- pristine Ru(0001) vs. AlN(0001) (top Al layer capped with 75% NH2 and 25% NH3), initial uptake of (ethylcyclopentadienyl)(pyrrolyl)ruthenium with no inhibitor, gas-phase precursor at a pressure of 10 Pa: transition-state theory on r2SCAN+rVV10 (no better than guessing on published processes) (remark: this method missed its lab check on sticking probabilities; first steps on ideal surfaces, not a film's selectivity; this approach missed its lab check on selectivity; uptake on AlN may be too high; uptake on Ru(0001) may be too high) base-10 logarithm of the uptake rate on Ru(0001) relative to AlN at 150 °C 21.9, base-10 logarithm of the uptake rate on Ru(0001) relative to AlN at 250 °C 18.6, base-10 logarithm of the uptake rate on Ru(0001) relative to AlN at 350 °C 16.2
- BCl3 adsorption complex on clean Ir(111), coverage 0.98 per nm², reacted: split into BCl2 (on Ir) and Cl (on Ir), 1 B-Cl bond opened: rev-vdW-DF2 (remark: the same calculation in r2SCAN+rVV10 missed its lab check; other products may be lower) adsorption energy of the reacted state relative to the gas-phase molecule (negative if exothermic) -1.38 eV
- gas-phase reaction Rh(thd)(cod) + NH3 → Rh(NH2)(cod) + Hthd, cod: 1,5-cyclooctadiene, thd: 2,2,6,6-tetramethyl-3,5-heptanedionato: ωB97M-V//PBE0-D3(BJ) (remark: not checked against measurements) ΔH(298 K) of reaction 181.4 kJ mol⁻¹, ΔG_rxn at 298 K and 1 bar 163 kJ mol⁻¹, ΔG_rxn at 500 K and 1 bar 149 kJ mol⁻¹, ΔG_rxn at 700 K and 1 bar 134 kJ mol⁻¹
- MoF6 adsorbed on the clean α-Al2O3(0001) surface, associative (non-dissociative) adsorption at 0.73 nm⁻²: rev-vdW-DF2//r2SCAN+rVV10 (remark: not checked against measurements; partly dissociated, with a bond stretched by over 18%; at best metastable, as a reacted form is lower in r2SCAN+rVV10; a bond of the surface opens) electronic adsorption energy ΔE_ads, exothermic negative -2.02 eV